{"compound": "Ag2Cd3P10 (silver cadmium phosphide)", "space_group": "#160", "method": "DFT-r2SCAN", "splitting of the top two valence bands [eV]": 0.00}
{"compound": "Y5SnSe5 (yttrium tin selenide)", "space_group": "#12", "method": "r²SCAN+rVV10", "barycentre of the filled part of the Se 4p band referenced to the Fermi energy [eV]": -4.11}
{"compound": "Hf4S (hafnium sulfide)", "space_group": "#13", "method": "DFT-r2SCAN", "V_zz at the S nucleus [×10²¹ V/m²]": 0.53, "S quadrupolar asymmetry parameter η_Q": 1, "magnitude of the S quadrupole coupling constant [MHz]": 0.882, "highest S NQR frequency [MHz]": 0.509}
{"compound": "BaCmCl5", "space_group": "C2/c", "method": "r²SCAN+rVV10", "chlorine 3p band centre (filled states only, valence band top at zero) [eV]": -1.87}
{"compound": "Li2TlGaO4 (lithium thallium gallium oxide)", "space_group": "#121", "method": "r²SCAN shifted to the HSE06 gap", "index of refraction at 589 nm for light polarized perpendicular to the c-axis": 2.11, "index of refraction for c-polarized light (589 nm)": 2.09}
{"compound": "KBa3IrO6 (potassium barium iridium oxide)", "space_group": "#167", "method": "DFT-r2SCAN", "average net Bader charge per K atom [e]": 0.79, "average net Bader charge per Ba atom [e]": 1.55, "average net Bader charge per Ir atom [e]": 1.89, "average net Bader charge per O atom [e]": -1.22}
{"compound": "Y3Mg3CuAgGa", "space_group": "P-6", "method": "DFT-r2SCAN", "formation energy per atom [eV per atom]": -0.36}
{"compound": "Sr2BiO4 (strontium bismuth oxide)", "space_group": "#55", "method": "DFT-r2SCAN", "average volume per atom [Å3/atom]": 16.2}
{"compound": "MgTi2O4 (magnesium titanium oxide)", "space_group": "#1", "method": "r²SCAN+U", "valence band edge splitting ΔE_v between spin channels [eV]": 0.05, "CBM offset between the two spin channels [eV]": 0.15}
{"compound": "intermetallic Y4PtZn2Al", "space_group": "#166", "method": "DFT-r2SCAN", "imaginary part of the dielectric constant due to interband transitions at 3 eV": 14, "imaginary part of the dielectric constant due to interband transitions at 5 eV": 6.4}
{"compound": "intermetallic MgPdAu", "space_group": "#8", "method": "DFT-r2SCAN", "450 nm reflectance [%]": 52, "550 nm reflectance [%]": 59, "633 nm reflectance [%]": 62, "650 nm reflectance [%]": 63}
{"compound": "NaFeV2O7", "space_group": "C2", "method": "r²SCAN+U", "spacing between the uppermost valence band and the next one of like spin [eV]": 0.01}
{"compound": "AgBiMoO5 (silver bismuth molybdenum oxide)", "space_group": "#15", "method": "r²SCAN shifted to the HSE06 gap", "static refractive index n(0)": 2.19, "high-frequency relative permittivity": 4.81, "n(589 nm)": 2.22, "birefringence Δn at long wavelengths": 0.318, "Δn at 589 nm": 0.145, "photon energy hν at the 1 per micron onset of direct absorption [eV]": 1.65}
{"compound": "Mg6Pt", "space_group": "Cmcm", "method": "DFT-r2SCAN", "lightness (L*)": 92, "CIELAB a*": -1, "b* value": 2, "CIELAB chroma": 2}
{"compound": "HoBe3As3 (holmium beryllium arsenide)", "space_group": "#148", "method": "DFT-r2SCAN", "density of states effective mass for electrons [m₀]": 1.7, "effective DOS N_c (T = 300 K) [cm⁻³]": 5.5e+19, "gap to the next-higher conduction band [eV]": 0.45, "hole effective mass m_p* [m₀]": 0.28, "hole DOS effective mass [m₀]": 0.50, "N_v at 300 K [cm⁻³]": 8.9e+18}
{"compound": "CeVO3", "space_group": "P21/c", "method": "DFT-HSE06", "maximum absolute site-projected moment within V spheres [Bohr magnetons]": 1.49, "maximum absolute site-projected moment within Ce spheres [Bohr magnetons]": 0.94, "measured": "CeVO3 (distorted perovskite, Pnma): ordered moment = 1.2 μB (for V, 4.2 K, neutron diffraction)"}
{"compound": "Sr2Ir12Si7 (strontium iridium silicide)", "space_group": "#174", "method": "DFT-r2SCAN", "incompressibility [GPa]": 226}
{"compound": "Sc6GeSb2Te3", "space_group": "C2/m", "method": "DFT-r2SCAN", "V_zz at the Ge nucleus [×10²¹ V/m²]": -1.32, "Ge quadrupolar asymmetry parameter η_Q": 0.63, "magnitude of the Ge quadrupole coupling constant [MHz]": 6.25, "highest Ge NQR frequency [MHz]": 1.01, "V_zz at the Sb nucleus [×10²¹ V/m²]": 0.77, "Sb quadrupolar asymmetry parameter η_Q": 0.41}
{"compound": "RbBiNiCl6 (rubidium bismuth nickel chloride)", "space_group": "#149", "method": "r²SCAN+U+rVV10 shifted to the HSE06 gap", "photon energy hν at the 1 per micron onset of direct absorption [eV]": 4.79, "computed excess of the optical onset over the energy gap [eV]": 0.73, "photon energy hν at the 10 per micron onset of direct absorption [eV]": 4.94, "α_dir(589 nm) [per μm]": 0.00, "ideal PCE at 0.5 μm absorber thickness (direct transitions only) [%]": 0.0}
{"compound": "BaSr2Al2Sn2", "space_group": "Immm", "method": "DFT-r2SCAN", "Sn 5p PDOS per atom integrated over occupied states": 3.7, "barycentre of the filled part of the Sn 5p band referenced to the Fermi energy [eV]": -1.80}
{"compound": "Tl3Ho2PuS6 (thallium holmium plutonium sulfide)", "space_group": "#12", "method": "DFT-HSE06", "remark": "4f levels left out", "computed bandgap [eV]": 2.23}
{"compound": "Cs2CdF5 (cesium cadmium fluoride)", "space_group": "#123", "method": "DFT-r2SCAN", "PDOS(E_F) of cadmium 4d orbitals per eV per atom of Cd": 0.54, "PDOS(E_F) of fluorine 2p orbitals per eV per atom of F": 0.42}
{"compound": "CaZn2WN4 (calcium zinc tungsten nitride)", "space_group": "#31", "method": "DFT-r2SCAN", "V_zz at the Ca nucleus [×10²¹ V/m²]": -3.22, "Ca quadrupolar asymmetry parameter η_Q": 0.41, "magnitude of the Ca quadrupole coupling constant [MHz]": 3.18, "highest Ca NQR frequency [MHz]": 0.669, "V_zz at the Zn nucleus [×10²¹ V/m²]": 1.86, "Zn quadrupolar asymmetry parameter η_Q": 0.22}
{"compound": "zirconium(III) iodide", "space_group": "#193", "method": "r²SCAN+rVV10", "V_zz at the Zr nucleus [×10²¹ V/m²]": -10.6, "Zr quadrupolar asymmetry parameter η_Q": 0.00, "magnitude of the Zr quadrupole coupling constant [MHz]": 45.2, "highest Zr NQR frequency [MHz]": 13.6, "V_zz at the I nucleus [×10²¹ V/m²]": -16.6, "I quadrupolar asymmetry parameter η_Q": 0.90}